DFT results

Task: estimate the r²SCAN result for Ag$_5$Au intermetallic (Amm2, orthorhombic).
Answer: intensity reflection coefficient at 450 nm 74 %, intensity reflection coefficient at 550 nm 90 %, intensity reflection coefficient at 633 nm 92 % and intensity reflection coefficient at 650 nm 92 %